Computed values

compound	symmetry	system	observed	method	result
rhombohedral Ag2 Ba1 Ga4 Pd1	R-3m, #166	lithium substitutional on palladium, on 1 of 4 sublattice sites	-	r²SCAN	DOS within ~0.4 eV of EF 0.370 states/eV per atom
3C-silicon carbide	F-43m, #216	sulfur substitutional on carbon, on 1 of 27 sublattice sites	undoped SiC (3C, F-43m): band gap = 2.2 eV (bulk)	r²SCAN	calculated widest DOS gap near the Fermi level EF 1.592 eV; calculated HOMO-LUMO gap 0.029 eV
cubic Ag1 Ca1 Ga1 Mg1 (110)	F-43m, #216	12.2 Å thin film	-	PBEsol	surface formation energy 0.78 J m⁻²
rhombohedral Au1 Mg4 Pd3	R-3m, #166	-	-	r²SCAN	unit cell dimension a 4.501 Å; c 22.07 Å; theoretical density 7.890 g/cm³; average nearest-neighbor distance 2.726 Å; shortest nearest-neighbor distance 2.718 Å